First-principles data

When a C atom (bonded to 2 H, N and C; one of 2 alike) of intact adsorbed HNEt2 on bare Ir(111) (coverage 0.98 per nm²) is calculated with PBEsol ΔSCF on r2SCAN+rVV10 geometries (remark: not checked against measurements), the core-level C 1s binding-energy shift (relative to C bonded to 2 H, N and C in gaseous HNEt2, after adding the adsorbate-free surface's work function) is -0.33 eV.